Computed values

With r2SCAN meta-GGA, we obtain for Zr5Sb3S in P63/mcm (r2SCAN structure) a ρ₀λ product along a (constant mean free path approximation) of 32.4 ×10⁻¹⁶ Ω m², a product of bulk resistivity and electron mean free path for current along c, with constant mean free path of 15.5 ×10⁻¹⁶ Ω m² and a ρ·λ (constant-MFP model, with ρ taken as 3/Tr σ) of 23.8 ×10⁻¹⁶ Ω m².
With HSE06 hybrid DFT, we obtain for hexagonal Zr5Sn3Si in P63/mcm (r2SCAN-optimized geometry) a ρ₀λ product along a (constant mean free path approximation) of 32.5 ×10⁻¹⁶ Ω m², a product of bulk resistivity and electron mean free path for current along c, with constant mean free path of 15.2 ×10⁻¹⁶ Ω m² and a ρ·λ (constant-MFP model, with ρ taken as 3/Tr σ) of 23.5 ×10⁻¹⁶ Ω m².
With r²SCAN with spin–orbit coupling, we obtain for CaPb in P4/mmm (r2SCAN structure) (remark: the lattice has imaginary phonons at 295 K in one or more functionals) a ρ₀λ product along a (constant mean free path approximation) of 13.3 ×10⁻¹⁶ Ω m², a product of bulk resistivity and electron mean free path for current along c, with constant mean free path of 44.1 ×10⁻¹⁶ Ω m² and a ρ·λ (constant-MFP model, with ρ taken as 3/Tr σ) of 17.3 ×10⁻¹⁶ Ω m².
Calculations on monoclinic Li2Ta3N5 in C2/m (relaxed using the r2SCAN functional, b the shortest axis and a the longest) with HSE06 hybrid DFT yield a ρ·λ (constant-MFP model, with ρ taken as 3/Tr σ) of 23.0 ×10⁻¹⁶ Ω m².
With r²SCAN with spin–orbit coupling, we obtain for orthorhombic ZrPdGe in Pnma (r2SCAN-relaxed structure, b < a < c) (remark: its Fermi surface is small, so slight doping could change this greatly) a ρ₀λ product along a (constant mean free path approximation) of 225 ×10⁻¹⁶ Ω m², a ρλ along the b axis at constant λ of 133 ×10⁻¹⁶ Ω m², a product of bulk resistivity and electron mean free path for current along c, with constant mean free path of 244 ×10⁻¹⁶ Ω m² and a ρ·λ (constant-MFP model, with ρ taken as 3/Tr σ) of 187 ×10⁻¹⁶ Ω m².
Calculations on cuprostibite (Cu2Sb) with r2SCAN meta-GGA (remark: not checked against measurements) yield a ρ₀λ product along a (constant mean free path approximation) of 10.7 ×10⁻¹⁶ Ω m², a product of bulk resistivity and electron mean free path for current along c, with constant mean free path of 14.3 ×10⁻¹⁶ Ω m² and a ρλ averaged over directions at constant λ of 11.7 ×10⁻¹⁶ Ω m².
With r2SCAN meta-GGA, we obtain for cubic Laves phase Al2La in Fd-3m (r2SCAN-optimized geometry) a ρ₀λ product (constant mean free path approximation) of 16.5 ×10⁻¹⁶ Ω m².
Calculations on hexagonal KHgAs in P63/mmc (r2SCAN-optimized geometry) with HSE06 hybrid DFT (remark: without dispersion, so weakly bound layers or chains may lie too far apart; its Fermi surface is small, so slight doping could change this greatly; it has a gap, or nearly one, in some functional, so may be no metal) yield a ρ₀λ product along a (constant mean free path approximation) of 373 ×10⁻¹⁶ Ω m², a product of bulk resistivity and electron mean free path for current along c, with constant mean free path of 7110 ×10⁻¹⁶ Ω m² and a ρ·λ (constant-MFP model, with ρ taken as 3/Tr σ) of 545 ×10⁻¹⁶ Ω m².
Calculations on orthorhombic V3B4 in Immm (r2SCAN-optimized geometry with lattice parameters a < b < c) with r2SCAN meta-GGA yield a ρ₀λ product along a (constant mean free path approximation) of 8.03 ×10⁻¹⁶ Ω m², a ρλ along the b axis at constant λ of 10.0 ×10⁻¹⁶ Ω m², a product of bulk resistivity and electron mean free path for current along c, with constant mean free path of 10.4 ×10⁻¹⁶ Ω m² and a ρ·λ (constant-MFP model, with ρ taken as 3/Tr σ) of 9.36 ×10⁻¹⁶ Ω m².
With HSE06 hybrid DFT, we obtain for hexagonal YRh5 in P6/mmm (r2SCAN-optimized geometry) a ρ₀λ product along a (constant mean free path approximation) of 9.13 ×10⁻¹⁶ Ω m², a product of bulk resistivity and electron mean free path for current along c, with constant mean free path of 5.11 ×10⁻¹⁶ Ω m² and a ρ·λ (constant-MFP model, with ρ taken as 3/Tr σ) of 7.23 ×10⁻¹⁶ Ω m².
Calculations on tetragonal Mo5Ge3 in I4/mcm (r2SCAN-optimized geometry) with r²SCAN with spin–orbit coupling yield a ρ₀λ product along a (constant mean free path approximation) of 19.0 ×10⁻¹⁶ Ω m², a product of bulk resistivity and electron mean free path for current along c, with constant mean free path of 14.5 ×10⁻¹⁶ Ω m² and a ρ·λ (constant-MFP model, with ρ taken as 3/Tr σ) of 17.2 ×10⁻¹⁶ Ω m².
Calculations on orthorhombic BaAl2Si2 in Pnma (r2SCAN-relaxed structure, b < a < c) with LAK (remark: its Fermi surface is small, so slight doping could change this greatly) yield a ρ₀λ product along a (constant mean free path approximation) of 470 ×10⁻¹⁶ Ω m², a ρλ along the b axis at constant λ of 233 ×10⁻¹⁶ Ω m², a product of bulk resistivity and electron mean free path for current along c, with constant mean free path of 921 ×10⁻¹⁶ Ω m² and a ρ·λ (constant-MFP model, with ρ taken as 3/Tr σ) of 400 ×10⁻¹⁶ Ω m².